With r2SCAN, we obtain for Nb3Co (Pm-3n) a G of 84 GPa and an E of 219 GPa.
With r2SCAN, we obtain for zincblende BeS (No. 216) a G of 70 GPa and an E of 169 GPa.